First-principles data

Crystal & Space group & Case & Method & Remark & Result \\
\hline
tetragonal lithium molybdenum telluride (Li$_2$MoTe$_4$) & I$\bar{4}$2m, #121 & at a pressure of 1 GPa & rev-vdW-DF2 & - & mean atomic volume 29.9 Å3/atom \\
GdY3Ti4O12 & Pm & - & SevenNet-0 (machine-learned potential) & not the ground state & Voigt–Reuss–Hill shear modulus 57.64 GPa; modulus of elasticity (Hill average) 154.9 GPa; isotropic Poisson ratio (VRH) 0.344; speed of sound (longitudinal, polycrystalline) 6.536 km s⁻¹; S-wave velocity of the polycrystalline material 3.187 km s⁻¹; Debye temperature (elastic) 468.0 K \\
monoclinic Ge$_7$Si & Cm, #8 & under uniaxial strain of +2.25% in the [100] direction, other dimensions fixed & GFN1-xTB (tight binding) & - & calculated bandgap 0.00 eV \\
monoclinic magnesium lead zinc telluride (Mg$_2$PbZnTe$_4$) & Pm, #6 & using the Mg$_2$HgZnTe$_4$ cell parameters & DFT-LDA & - & calculated bandgap 0.21 eV \\
triclinic C$_5$H$_3$ClN$_2$O$_2$ & P1, #1 & at a pressure of 8 GPa & MGGAC & - & calculated bandgap 2.58 eV \\
CdHg4STe4 & Imm2 & - & r²SCAN & - & ρ 7.243 g cm⁻³; mean NN distance 2.768 Å; lattice parameter a 4.572 Å; length of lattice vector b 4.577 Å; c-axis length 31.93 Å; average distance from the Cd site to its 4 nearest neighbors 2.718 Å \\
YAgCuIn & F-43m & - & HSE & - & density of electronic states g(E) within roughly 0.2 eV on either side of the Fermi level 0.247 states/eV per atom; Fermi velocity averaged over the Fermi surface 9.135 10⁵ m/s \\
tetragonal TaWNb$_2$Si$_4$Sb$_4$ & I4mm, #107 & - & r²SCAN & - & formation energy -0.28 eV per atom \\
trigonal magnesium cadmium zinc sulfide (Mg$_2$CdZnS$_4$) & P3m1, #156 & - & GGA-PBEsol & - & elastic constant C$_{13}$ 44.30 GPa; elastic constant C$_{33}$ 105.5 GPa; elastic constant C$_{44}$ 16.99 GPa; isotropic Poisson ratio (VRH) 0.355; speed of sound (longitudinal, polycrystalline) 5.212 km s⁻¹; S-wave velocity of the polycrystalline material 2.472 km s⁻¹ \\
monoclinic strontium copper chromium sulfide (SrCuCrS$_3$) & P2$_1$/m, #11 & magnetic configuration: parallel & r²SCAN & - & maximum spin magnetic moment on a single atom 2.775 Bohr magnetons \\
rhombohedral SeS$_2$ & R$\bar{3}$m, #166 & - & PBEsol+D3(BJ) & - & formation energy 0.05 eV per atom \\
Cs2CrClBr5 & I4mm & - & r²SCAN & - & formation energy -1.55 eV per atom \\